Computed values

KCa2CuO2Cl3 (Amm2, #38) by r2SCAN → D_calc 3.07 g cm⁻³, energy above the lowest-energy combination of other phases 57 meV/atom, E_coh 4.32 eV/atom
KTiTe2 (P-6m2, #187) by r2SCAN (remark: the magnetic order is undecided) → maximum atomic magnetic moment μ_max 0.91 μB, magnetization 0.00 T, FM stabilisation energy against the most favourable competing order -1 meV per magnetic atom
BeB4 (Fmm2, #42) by PBE → formation energy from the elements 0.3 eV/atom [experimental value: BeB4 (phase not stated): formation enthalpy -20.8 kcal/mol (298 K)]
Rb2Y2NF5 (P4/mmm, #123) by r2SCAN → D_calc 4.24 g cm⁻³, E_coh 5.12 eV/atom
NaFeF6 (P4_2nm, #102) by r2SCAN+U (remark: the magnetic order is undecided) → magnetization M 0.4 Bohr magnetons per atom
LiBeSi3N5 (P2_1, #4) by HSE06 → calculated direct gap E_g^dir 6.34 eV, D_calc 3.15 g cm⁻³, energy above the lowest-energy combination of other phases 37 meV/atom
Mn7InO12 (Im-3, #204) by r2SCAN → formation energy from the elements -2.0 eV/atom
Hf3WN3 (P4/nmm) by r2SCAN → D_calc 14.69 g cm⁻³, E_coh 7.54 eV/atom, DOS(E_F) 0.21 per eV per atom
CsTiCl3 (P6_3/mmc, #194) by r2SCAN → formation energy from the elements -2.1 eV/atom [experimental value: formation enthalpy -245.7 kcal/mol]
RbLuW2O8 (P4/nnc, #126) by HSE06 → calculated direct gap E_g^dir 5.97 eV, D_calc 6.88 g cm⁻³
CaNi2As2 (I4/mmm, #139) by r2SCAN+rVV10 → D_calc 6.33 g cm⁻³, E_coh 4.37 eV/atom, DOS(E_F) 0.452 per eV per atom
Sr3Bi2Mn2O9 (Imm2, #44) by r2SCAN → calculated electronic band gap 0.0 eV
RbFe2F7 (Cm, #8) by r2SCAN+U → magnetization M 0.1 Bohr magnetons per atom
Cr2SiO4 (Fddd, #70) by r2SCAN+U+rVV10 → magnetization M 0.0 Bohr magnetons per atom
RbFeAl2F9 (Cmmm), element: Fe by PBEsol+U+V (U and V by linear response) → largest magnetic moment on any atom calculated with PBEsol+U+V 3.28 μB
KTl (Pm-3m, #221) by r2SCAN → formation energy from the elements 0.0 eV/atom [experimental value: KTl (Cmce): formation enthalpy -13.5 kcal/mol (298 K)]
PO2 (Cm, #8) by r2SCAN+rVV10 → energy above the lowest-energy combination of other phases 40 meV/atom
Cs3SbBr6 (R-3, #148) by r2SCAN+rVV10 → formation energy from the elements -1.5 eV/atom
Hg2OI (P2/m) by r2SCAN+D4 → calculated electronic band gap 1.7 eV
NbS2Br2 (C2/m) by HSE06+D3 → calculated direct gap E_g^dir 2.34 eV, D_calc 4.58 g cm⁻³, energy above the lowest-energy combination of other phases -76 meV/atom
K4SeS2 (R-3m, #166), gap: G0W0, wavelength: 589, thickness: 500 by r2SCAN+rVV10 with independent particles and G0W0's gap, where absorption reaches 1 per μm (remark: 0.54 eV above the gap) → photon energy at which the absorption coefficient reaches 1 μm⁻¹ 4.10 eV
Y2BeNiO6 (Fm-3m, #225) by r2SCAN+U → calculated electronic band gap 1.1 eV
Ca2MnNi3 (R-3m, #166) by r2SCAN → magnetization M 0.7 Bohr magnetons per atom
NaPd2H2 (P-3m1, #164) by r2SCAN → formation energy from the elements -0.2 eV/atom